Simulation summary

| crystal | symmetry | system | functional | remark | result |
|---|---|---|---|---|---|
| Ag$_6$InSn intermetallic | P4/mmm, no. 123 | neutral indium vacancy (V$_{\mathrm{In}}$), supercell size: 32 atoms | GGA-PBEsol | - | mean outward relaxation of the nearest neighbours around the defect -0.046 Å; maximum host-atom displacement Δr$_{max}$ 0.124 Å |
| indium gallium phosphide (InGa$_2$P$_3$) | Imm2, no. 44 | (100) facet, 7.9-Å-thick slab | GGA-PBE | doubtful: it includes the strain energy of another functional's geometry | surface energy γ 0.65 J m-2 |